First-principles data

At the optB88-vdW//rev-vdW-DF2 level, atomic H on Ru (0001) pre-dosed with Me-amd at 1.9 nm⁻² (1.59 nm² cell, Me-amd: N,N'-dimethylacetamidinate) (remark: the same calculation in rev-vdW-DF2 missed its lab check on clean surfaces) shows an E_form (ref. H2(g)) of -0.58 eV.

According to r²SCAN on HSE06 geometries, nitrogen replacing oxygen next to nitrogen replacing oxygen in ferroelectric orthorhombic HfO2 (charge -1, spin 1/2, on the O site with 3 Hf at a mean 2.10 Å and the O site with 4 Hf at a mean 2.18 Å, about C1 symmetry, nucleus: Hf with 6 O at 2.04 to 2.27 Å and 1 N at 2.17 Å, 2.17 Å from the atom with the most spin) (remark: this charge is never the stable one; the electron may be partly the host's own; the isotropic part lacks core polarization) has an isotropic hyperfine coupling constant of ¹⁷⁷Hf of -25.2 MHz and a ¹⁷⁷Hf anisotropic hyperfine parameter b (A∥ = a + 2b) of -0.48 MHz.